First-principles data

formula, symmetry, case, theory, remark, activation barrier Ea for dissociative adsorption of NH3(g) calculated with the r2SCAN functional [eV], DFT-r2SCAN reaction barrier for NH3 dissociation from the adsorbed molecular precursor [eV], TS energy for NH3 bond scission calculated with the r2SCAN meta-GGA [eV], r2SCAN final-state (FS) energy of NH3 split into neighbouring adsorbates [eV]
α-WB, I41/amd, (112) surface, DFT (r2SCAN), "on (112), N next to W, H to B and W", 0.35, 1.66, 0.35, -0.23